Computed values

We ran GGA-PBEsol on chalcopyrite zinc germanium arsenide ((001)-plane biaxial strain: +1.2%) and found that its strain-induced change in total energy is 2.075 meV/atom and its half-trace of the in-plane stress tensor (compression negative) is 1.212 GPa.

We ran vdW-DF-cx on K4ZnSb2 (R-3m) (-1% biaxial strain parallel to (10-10)) and found that its strain-induced change in total energy is 0.855 meV/atom and its half-trace of the in-plane stress tensor (compression negative) is -0.334 GPa.